Simulation summary

bare α-Al₂O₃(0001), recoil ejection of Al from the surface, outermost Al atom held by 3 Al-O bonds to the surface, recoil direction 50° from the outward normal with random open azimuth, 1.37 nm² cell, 0 K by r2SCAN molecular dynamics (remark: not checked against measurements) => outward kinetic energy of the emitted aluminum atom far from the surface, estimated for a recoil of 24.06 eV 0.42 eV, outward kinetic energy of the emitted aluminum atom far from the surface, estimated for a recoil of 31.75 eV 4.91 eV